{"formula": "amorphous InGaZnO4", "case": "O atom (neighbours Ga at 1.88 Å (which has 4 O), Ga at 1.97 Å (5 O), Zn at 2.05 Å (4 O), Zn at 2.07 Å (4 O)), defect-free quenched configuration #4, spectral broadening 1 eV, measured ZnO peak used as the energy calibration standard", "xc": "LAK with a full core hole on r²SCAN geometries", "remark": "not checked against measurements; a learned potential made the glass", "peak cross-section of the O K-edge absorption (1st of 2 peaks) [Mb]": 1.44, "peak cross-section of the O K-edge absorption (2nd of 2 peaks) [Mb]": 0.56}